{"formula": "manganese thiophosphate (MnPS3)", "sg": "R-3, no. 148", "xc": "r2SCAN+rVV10", "atomic volume [A^3/atom]": 20.3}
{"formula": "AlZn5Y6", "sg": "Cmmm, no. 65", "xc": "DFT-r2SCAN", "CIELAB lightness": 77, "CIE a*": 0.00, "CIELAB b*": -1, "CIELAB chroma C*": 1}
{"formula": "Pd2TiCa", "sg": "P4/mmm, no. 123", "xc": "DFT-r2SCAN", "occupation n_3d per Ti atom": 2.8, "DOS-weighted average of E − EF over occupied Ti 3d states [eV]": -2.27, "occupation n_4d per Pd atom": 9.4, "DOS-weighted average of E − EF over occupied Pd 4d states [eV]": -3.52}
{"formula": "Sr3SiAs4", "sg": "Pnma, no. 62", "xc": "r2SCAN+rVV10", "occupation n_3p per Si atom": 2.5, "occupation n_4s per As atom": 1.7, "barycentre of the filled part of the As 4s band referenced to the valence band edge Ev [eV]": -10.07, "occupation n_4p per As atom": 4.2, "barycentre of the filled part of the As 4p band referenced to the valence band edge Ev [eV]": -2.00}
{"formula": "LaPd2Pt", "sg": "P4/mmm", "xc": "DFT-r2SCAN", "magnitude of e²qQ/h at the Pd site [MHz]": 190, "highest zero-field quadrupole resonance frequency of the Pd nuclei [MHz]": 56.4}
{"formula": "HfTiB3", "sg": "Cmcm", "xc": "DFT-r2SCAN", "bare Drude plasma energy [eV]": 4.09, "smallest principal Drude plasma energy ħω_p [eV]": 3.22, "position of the lowest plasmon resonance [eV]": 22.06, "absorptance averaged over the solar spectrum in the opaque limit [%]": 47, "luminous transmittance T_lum for a 10 nm thin film [%]": 23, "width of the hyperbolic region [eV]": 0.00}
{"formula": "Zn2AuBaGe", "sg": "I4mm, no. 107", "xc": "DFT-r2SCAN", "density of states at the Fermi energy including spin-orbit interaction [per eV per atom]": 0.33}
{"formula": "Cs2BaNb2O7", "sg": "C2/m", "xc": "r2SCAN shifted to the HSE06 gap", "direct absorption edge (α = 1 μm⁻¹) [eV]": 4.52, "calculated optical absorption onset relative to Eg [eV]": 1.11, "direct absorption edge (α = 10 μm⁻¹) [eV]": 4.81, "α_dir(589 nm) [per μm]": 0.00, "η_max of an ideal 0.5 μm thick solar cell (direct transitions only) [%]": 0.0}